Q: What does r2SCAN+rVV10 give for CaCdCl4 (space group #10)?
A: The field gradient Vzz (Ca) is 1.13 ×10²¹ V/m², the field gradient's asymmetry (Ca) is 0.28, the quadrupole coupling size (Ca) is 1.11 MHz, the highest NQR line (Ca) is 0.237 MHz, the field gradient Vzz (Cd) is 2.45 ×10²¹ V/m² and the field gradient's asymmetry (Cd) is 0.43.

Task: estimate the r2SCAN result for Nb3Mo4Cr (space group #123).
Answer: permittivity at 633 nm (ε1) -6.7 and permittivity at 633 nm (ε2) 30

Task: estimate the r2SCAN result for Ca2PdPtGe4 (space group #38).
Answer: colour CIELAB (L*) 73, colour CIELAB (a*) -1, colour CIELAB (b*) 0.00 and colour CIELAB (C*) 1

Q: What does r2SCAN give for Ti2CoNiPt2Al2 (space group #115)?
A: The states at Fermi level with spin-orbit coupling is 0.44 per eV per atom and the cohesive energy with spin-orbit coupling is 5.35 eV/atom.

Task: estimate the HSE06 result for C23H16S (space group P-1).
Answer: computed least direct gap 3.04 eV and computed band gap with spin-orbit coupling 3.04 eV

Task: estimate the r2SCAN result for YAsP4 (space group #11).
Answer: gap slope with pressure -5.2 meV/GPa, computed gap slope with log volume 0.35 eV, computed least direct gap slope with log volume -0.62 eV and hydrostatic bulk modulus 67.7 GPa

Q: What does r2SCAN give for Au2AgSb (space group #26)?
A: The plasma frequency is 6.06 eV, the rms Fermi velocity is 9.23 ×10⁵ m/s, the resistivity times mean free path is 13.2 ×10⁻¹⁶ Ω m², the lowest plasma frequency is 5.93 eV, the highest plasma frequency is 6.21 eV and the resistivity times mean free path along best axis is 12.8 ×10⁻¹⁶ Ω m².

Task: estimate the r2SCAN shifted to the HSE06 gap result for K3Sr2IrO6 (space group #12).
Answer: refractive index at 589 nm (along b) 1.29, refractive index at 589 nm (along a) 1.73 and refractive index at 589 nm (perpendicular to the ab plane) 2.12

Task: estimate the r2SCAN+rVV10 result for Y6Sb2PTe3 (space group C2/m).
Answer: reflectance (450 nm) 32 %, reflectance (550 nm) 29 %, reflectance (633 nm) 26 % and reflectance (650 nm) 25 %

Task: estimate the r2SCAN result for Sc4Cu3Ga (space group #166) (remark: metallic, and in good metals electrons carry most of the heat).
Answer: bulk over shear modulus 2.15, longitudinal sound speed 5.38 km/s, transverse sound speed 2.88 km/s, mean sound speed 3.22 km/s, Debye temperature 370 K and minimum lattice thermal conductivity 0.92 W/(m K)

Task: estimate the r2SCAN result for YNi3Zn9 (space group #12).
Answer: states at the Fermi level per eV per atom of its element (Y 4d) 1.24, states at the Fermi level per eV per atom of its element (Ni 3d) 0.50 and states at the Fermi level per eV per atom of its element (Zn 3d) 0.011

Task: estimate the r2SCAN result for Ca2Pd2Zn15 (space group #166).
Answer: quadrupole coupling size (Pd) 26.4 MHz and highest NQR line (Pd) 7.91 MHz

Q: What does r2SCAN give for PtCuZnGa (space group #216)?
A: The states at the Fermi level per eV per atom of its element (Pt 5d) is 0.23, the states at the Fermi level per eV per atom of its element (Cu 3d) is 0.085, the states at the Fermi level per eV per atom of its element (Zn 3d) is 0.010, the states at the Fermi level per eV per atom of its element (Ga 4s) is 0.077 and the states at the Fermi level per eV per atom of its element (Ga 4p) is 0.38.

Task: estimate the r2SCAN+rVV10 result for C6H4Cu2N2S2 (space group #40).
Answer: distance to the next valence band 0.48 eV

Task: estimate the r2SCAN+rVV10 result for Hf2SbTe2 (space group #166).
Answer: states at the Fermi level 0.34 per eV per atom

Q: What does r2SCAN give for CoIr (space group #12)?
A: The net magnetic moment is 1.3 μB per atom.

Task: estimate the r2SCAN result for SrCaPt2Zn2 (space group #164).
Answer: wavelength (dip in reflectance) 390 nm and reflectance (dip in reflectance) 43 %

Task: estimate the r2SCAN+U result for Hg2NiPoO6 (space group #148).
Answer: largest spin moment within a sphere 1.67 μB

Q: What does r2SCAN give for SrMg2PtAu (space group #107)?
A: The wavelength (dip in reflectance) is 670 nm and the reflectance (dip in reflectance) is 62 %.

Task: estimate the r2SCAN+rVV10 result for Rb2GeSe3 (space group #12) (remark: elastically unstable).
Answer: density 3.96 g/cm³

Q: What does r2SCAN give for Ni9GaSi2 (space group P4/mmm)?
A: The plasma frequency is 2.18 eV, the rms Fermi velocity is 1.74 ×10⁵ m/s, the resistivity times mean free path is 21.7 ×10⁻¹⁶ Ω m², the lowest plasma frequency is 2.06 eV, the highest plasma frequency is 2.25 eV and the resistivity times mean free path along best axis is 20.5 ×10⁻¹⁶ Ω m².

Q: What does r2SCAN+U give for NiCoTeO6 (space group #102)?
A: The bulk over shear modulus is 1.95, the longitudinal sound speed is 7.25 km/s, the transverse sound speed is 4.00 km/s, the mean sound speed is 4.46 km/s, the Debye temperature is 616 K and the minimum lattice thermal conductivity is 1.8 W/(m K).

Q: What does r2SCAN give for Sr2Pd2Sn3 (space group C2/m)?
A: The states at the Fermi level is 0.48 per eV per atom.

Task: estimate the r2SCAN result for HfNi5Ge (space group P4/mmm).
Answer: bulk modulus 182 GPa